Simulation summary

crystal & symmetry & system & experimental value & method & remark & result \\
\hline
Co & Fm-3m & - & Debye temperature = 410 K (cubic) & PBE+rVV10L & - & ΘD (elastic) 515.4 K \\
ordered Cd0.75Hg0.25Te & R3m & - & - & PBEsol & - & lattice parameter along the a axis 4.606 Å; lattice parameter c 45.03 Å; mass per unit volume 6.312 g/cm^3; average distance from each atom to its closest neighbor 2.817 Å \\
Fe-Co-Pd-Ni compound Fe2CoPdNi4 & Pmmm & under uniaxial strain of -0.75% in the [010] direction & - & PBEsol & - & lattice parameter along the a axis 3.535 Å; unit-cell edge length b 3.578 Å; lattice parameter c 7.069 Å; mass per unit volume 9.504 g/cm^3; average distance from each atom to its closest neighbor 2.472 Å; shortest Ni nearest-neighbour distance 2.458 Å \\
ordered TaAs1.5P0.5 & Cm & under uniaxial strain of -1% in the [001] direction & - & PET-OMat-S (machine-learned potential) & without LO-TO splitting & highest-frequency Γ mode without LO–TO splitting 320 cm⁻¹ \\